Simulation summary

1. tetragonal TiNb2Mn3 in P4/mmm, No. 123, ε_[001] = +3.6%, uniaxial: r2SCAN meta-GGA (remark: doubtful) strain energy E_s 17.75 meV per atom
2. B2 MnPd in Pm-3m, No. 221, ε_biax = +2.4% in the (001) plane: HSE06 hybrid DFT (remark: not the ground state; doubtful) strain energy E_s -6.709 meV per atom
3. ilmenite CdSnO3, ε_[11-20] = -1%, uniaxial: r2SCAN meta-GGA strain energy E_s 0.714 meV per atom, tension-positive uniaxial stress -1.744 GPa
4. monoclinic RuO4 in C2/c, No. 15, ε_biax = +1% in the (001) plane: PET-MAD-S 1.6+D3(BJ) (machine-learned potential) strain energy E_s 0.240 meV per atom, average in-plane stress (σ_xx + σ_yy)/2 (tensile > 0) 0.247 GPa
5. FeSi-type CrSi, ε_biax = +3% in the (110) plane: PET-OMat-S (machine-learned potential) strain energy E_s 23.14 meV per atom, average in-plane stress (σ_xx + σ_yy)/2 (tensile > 0) 9.719 GPa
6. cubic Ba2LaCoO6 in Fm-3m, No. 225, ε_biax = -1% in the (001) plane: PET-OMat-S (machine-learned potential) strain energy E_s 2.180 meV per atom, average in-plane stress (σ_xx + σ_yy)/2 (tensile > 0) -2.421 GPa
7. tetragonal Pb2CdS3 in I4/mmm, No. 139, ε_biax = +1.5% in the (110) plane: DFT-LDA strain energy E_s 5.047 meV per atom, average in-plane stress (σ_xx + σ_yy)/2 (tensile > 0) 2.224 GPa
8. monoclinic Na2BaSrB2O6 in Cm, No. 8, ε_biax = -1% in the (100) plane: PET-OMAD-S (machine-learned potential) strain energy E_s 1.193 meV per atom, average in-plane stress (σ_xx + σ_yy)/2 (tensile > 0) -1.435 GPa